Calculated properties

formula; symmetry; system; method; remark; mean distance to the nearest neighbour [Å]; distance between the film's outermost nuclei [Å]; shortest distance between two atoms [Å]
ZrO2; Pca21; (100) surface, 5.3 Å film; PBE; -; 2.017; 4.545; 2.012
ordered In0.5Ga0.5Sb (11-20); P3m1, trigonal; slab thickness = 6.7 Å; PBEsol; -; 2.687; 5.110; 2.622
Al6FeMo (010); C2/m, monoclinic; slab thickness = 3.6 Å; PBEsol; doubtful; 2.463; 3.336; 2.322
hexagonal close-packed Y (11-20); -; slab thickness = 9.0 Å; PBEsol; -; 3.415; 6.987; 3.410